Relaxed structures from a DFT study of C on O's site next to Sn on Hf's site in HfO2 (P21/c)

They can include metastable forms and reference structures, such as a clean host or a free molecule. Learned potentials proposed many of the starting structures, and made any amorphous part.

A periodic cell (CHf47O95Sn, charge +4), relaxed in r2SCAN:
144
Lattice="-4.2421 10.3633 -5.2226 4.2421 10.3633 5.2226 11.0983 -5.1817 -5.2226" pbc="T T T"
Hf 7.666 7.568 -8.99
O 6.075 6.597 -8.146
O 6.625 3.887 -7.776
O 6.68 9.164 -7.747
O 3.425 6.9 -7.044
Hf 5.092 8.046 -6.878
O 8.412 2.015 -6.825
Hf 5.021 2.781 -6.775
O 8.291 6.942 -6.746
Hf -0.015 7.994 -6.741
Hf 7.287 0.22 -6.285
Sn 7.949 4.086 -6.295
Hf 2.218 5.402 -6.34
Hf 2.193 10.566 -6.31
Hf 7.315 10.598 -6.301
O 9.066 -0.752 -6.107
O 3.919 9.523 -6.06
O 3.958 4.315 -6.006
O 9.01 9.447 -5.978
O -1.216 9.466 -5.964
C 7.645 6.661 -5.695
O 6.355 6.659 -5.582
O 10.869 -3.855 -5.407
O 10.914 1.295 -5.361
O 5.74 11.729 -5.355
O 5.709 1.326 -5.325
O 0.679 6.508 -5.34
O 10.822 6.505 -5.34
O 0.61 11.687 -5.309
O 10.862 11.699 -5.348
O 6.264 3.78 -5.107
O 1.13 9.034 -5.122
O 6.196 9.067 -5.081
O 8.241 6.399 -4.572
O 3.042 6.084 -4.459
O 8.048 0.893 -4.401
O 2.92 11.238 -4.42
O 8.074 11.269 -4.433
O -2.205 11.232 -4.342
Hf 9.773 -0.168 -4.16
Hf 4.633 10.195 -4.155
Hf 4.632 4.867 -4.105
Hf -0.459 10.173 -4.132
Hf 9.778 10.171 -4.129
Hf 9.763 15.387 -4.133
Hf 9.915 4.996 -4.037
Hf 1.844 7.566 -3.764
Hf 11.963 12.75 -3.78
Hf 12.016 2.341 -3.704
Hf 12.013 7.586 -3.685
Hf 1.773 12.746 -3.699
Hf 6.864 12.759 -3.725
Hf 6.846 2.327 -3.635
O 8.566 -1.654 -3.459
O 8.55 3.599 -3.503
Hf 6.816 7.778 -3.5
O 3.46 3.477 -3.378
O 3.517 8.647 -3.422
O 3.487 13.826 -3.427
O 8.581 13.844 -3.418
O -1.673 8.709 -3.28
O 8.562 8.752 -3.32
O -1.66 13.781 -3.314
O 10.4 1.307 -2.755
O 0.223 6.433 -2.765
O 5.333 6.441 -2.83
O 5.292 1.246 -2.693
O 10.412 6.454 -2.704
O 0.162 11.634 -2.693
O 5.298 11.633 -2.732
O 10.493 11.624 -2.726
O 5.316 16.809 -2.718
O 5.792 -1.258 -2.507
O 0.69 3.935 -2.519
O 5.778 3.906 -2.481
O 10.934 3.947 -2.531
O 0.733 9.107 -2.532
O 10.912 9.113 -2.494
O 0.697 14.301 -2.473
O 5.81 14.299 -2.516
O 5.762 9.138 -2.438
O 2.502 1.705 -1.798
O 7.629 1.747 -1.797
O 12.732 1.708 -1.828
O 2.489 6.884 -1.823
O 7.646 6.884 -1.825
O 12.709 6.962 -1.784
O 2.497 12.103 -1.791
O 7.603 12.066 -1.824
O 2.506 17.28 -1.792
Hf -0.651 7.835 -1.635
Hf -0.895 2.819 -1.546
Hf 4.224 2.772 -1.484
Hf 9.344 2.827 -1.531
Hf 4.174 7.985 -1.488
Hf 9.355 8.024 -1.482
Hf -0.795 13.234 -1.489
Hf 4.241 13.179 -1.54
Hf 1.327 0.208 -1.091
Hf 1.385 5.332 -1.085
Hf 6.44 5.389 -1.09
Hf 11.57 5.42 -1.061
Hf 1.341 10.609 -1.102
Hf 1.355 15.791 -1.09
Hf 6.421 10.605 -1.044
O 3.041 4.253 -0.75
O 8.16 4.323 -0.822
O 13.276 4.337 -0.823
O 3.008 9.477 -0.798
O 8.118 9.466 -0.755
O 3.065 14.697 -0.818
O 4.852 6.495 -0.144
O 9.972 6.547 -0.097
O 4.844 11.7 -0.109
O 0.093 9.016 0.035
O 0.226 3.826 0.088
O 5.362 3.842 0.132
O 10.469 3.867 0.083
O 5.327 9.027 0.127
O 10.489 9.066 0.102
O 0.264 14.223 0.114
O 5.394 14.207 0.091
O 0.241 19.39 0.107
O 2.077 6.014 0.817
O 7.175 6.062 0.797
O 12.27 6.06 0.802
O 2.004 11.19 0.828
O 7.181 11.263 0.812
O 2.096 16.44 0.86
Hf 3.814 15.305 1.045
Hf 3.785 4.937 1.124
Hf 8.895 4.981 1.08
Hf 8.878 10.145 1.101
Hf 3.773 10.151 1.102
Hf 5.997 7.559 1.52
Hf 11.096 7.569 1.519
Hf 5.975 12.729 1.529
O 2.595 8.632 1.789
O 7.7 8.662 1.838
O 2.64 13.8 1.759
O 4.44 6.436 2.493
O 4.419 11.632 2.481
O 4.903 9.117 2.727
Hf 3.343 8.005 3.691

A periodic cell (CHf47O95Sn, charge +2), relaxed in r2SCAN:
144
Lattice="-4.2421 10.3633 -5.2226 4.2421 10.3633 5.2226 11.0983 -5.1817 -5.2226" pbc="T T T"
Hf 7.674 7.551 -8.926
O 6.062 6.567 -8.115
O 6.649 3.823 -7.785
O 6.651 9.181 -7.742
O 8.506 1.713 -7.052
O 3.417 6.905 -7.03
Hf 5.044 2.773 -6.768
Hf 5.125 8.019 -6.817
O 8.216 7.15 -6.715
Hf -0.019 7.99 -6.743
Hf 7.31 0.206 -6.315
Sn 7.926 4.3 -6.301
Hf 2.226 5.406 -6.329
Hf 2.2 10.567 -6.301
Hf 7.303 10.62 -6.308
O 9.042 -0.857 -6.041
O 3.957 4.314 -6.016
O -1.21 9.475 -5.986
O 3.912 9.499 -6.033
O 9.058 9.582 -6.027
C 7.554 6.299 -5.837
O 6.202 6.661 -5.467
O 10.871 -3.861 -5.388
O 10.897 1.295 -5.356
O 10.872 11.7 -5.357
O 5.726 1.303 -5.341
O 0.671 6.506 -5.339
O 10.817 6.494 -5.341
O 0.61 11.691 -5.316
O 5.727 11.745 -5.345
O 6.259 3.76 -5.106
O 1.121 9.028 -5.109
O 6.22 9.12 -5.091
O 8.213 6.303 -4.56
O 3.032 6.084 -4.452
O 8.078 0.919 -4.445
O 2.922 11.245 -4.418
O 8.058 11.281 -4.424
O -2.208 11.222 -4.334
Hf 9.773 -0.198 -4.147
Hf 4.675 4.907 -4.134
Hf -0.46 10.158 -4.126
Hf 4.641 10.181 -4.145
Hf 9.766 10.179 -4.137
Hf 9.775 15.367 -4.124
Hf 9.88 5.012 -4.03
Hf 11.98 12.702 -3.771
Hf 6.869 2.327 -3.66
Hf 12.002 2.36 -3.705
Hf 1.813 7.556 -3.735
Hf 12.013 7.582 -3.691
Hf 1.752 12.744 -3.69
Hf 6.861 12.764 -3.714
Hf 6.865 7.705 -3.629
O 8.556 -1.653 -3.422
O 3.485 3.485 -3.4
O 8.554 3.582 -3.449
O 3.494 8.654 -3.416
O 8.581 8.735 -3.359
O 3.472 13.832 -3.419
O 8.574 13.852 -3.407
O -1.672 8.686 -3.34
O -1.665 13.782 -3.336
O 0.21 6.431 -2.752
O 5.328 6.454 -2.81
O 5.303 1.251 -2.708
O 10.402 1.312 -2.75
O 10.425 6.461 -2.701
O 0.152 11.621 -2.694
O 5.297 11.63 -2.729
O 10.434 11.61 -2.739
O 5.316 16.809 -2.717
O 5.785 -1.257 -2.495
O 0.694 3.928 -2.506
O 5.791 3.921 -2.49
O 10.928 3.952 -2.507
O 0.697 9.092 -2.509
O 5.784 9.12 -2.477
O 10.921 9.099 -2.493
O 0.665 14.281 -2.478
O 5.798 14.298 -2.504
O 7.655 6.873 -1.856
O 2.511 1.712 -1.798
O 7.636 1.724 -1.807
O 12.717 1.753 -1.82
O 2.506 6.876 -1.821
O 12.734 6.925 -1.804
O 2.496 12.083 -1.8
O 7.6 12.072 -1.814
O 2.51 17.26 -1.815
Hf -0.771 7.852 -1.594
Hf -0.881 2.806 -1.529
Hf 4.232 2.79 -1.501
Hf 9.338 2.835 -1.527
Hf 4.202 7.985 -1.515
Hf 9.347 8.015 -1.494
Hf -0.9 13.213 -1.468
Hf 4.233 13.172 -1.537
Hf 1.326 0.209 -1.086
Hf 1.367 5.352 -1.084
Hf 6.443 5.405 -1.103
Hf 11.573 5.42 -1.058
Hf 1.325 10.593 -1.104
Hf 6.424 10.588 -1.07
Hf 1.342 15.766 -1.108
O 3.04 4.266 -0.762
O 8.15 4.316 -0.804
O 13.278 4.33 -0.809
O 3.013 9.473 -0.805
O 8.124 9.466 -0.772
O 3.056 14.671 -0.818
O 4.86 6.5 -0.142
O 9.973 6.535 -0.104
O 4.853 11.697 -0.114
O 0.242 3.821 0.113
O 5.359 3.845 0.127
O 10.468 3.874 0.1
O 0.093 9.021 0.068
O 5.336 9.028 0.113
O 10.474 9.041 0.115
O 0.242 14.204 0.113
O 5.388 14.206 0.101
O 0.247 19.389 0.1
O 2.072 6.027 0.822
O 7.184 6.075 0.784
O 12.281 6.064 0.804
O 2.022 11.205 0.81
O 7.185 11.252 0.804
O 2.105 16.418 0.784
Hf 3.777 4.933 1.12
Hf 8.893 4.98 1.086
Hf 8.89 10.142 1.095
Hf 3.778 10.152 1.088
Hf 3.812 15.308 1.055
Hf 5.996 7.557 1.514
Hf 11.113 7.569 1.529
Hf 6 12.732 1.526
O 2.596 8.646 1.79
O 7.703 8.658 1.829
O 2.63 13.816 1.781
O 4.435 6.435 2.484
O 4.435 11.626 2.479
O 4.911 9.116 2.72
Hf 3.348 8.008 3.693
